DFT results

- monoclinic GeSe$_{3}$Si (C2/m), (20$\bar{1}$) face: r²SCAN+D4 surface energy γ 0.27 J/m²
- orthorhombic Al$_{2}$BaSe$_{4}$ (Cccm), (011) face: r²SCAN+rVV10 surface energy γ 0.35 J/m²